C4V3 (Immm); AM05; DOS within ~0.2 eV of E_F 0.696 states/eV per atom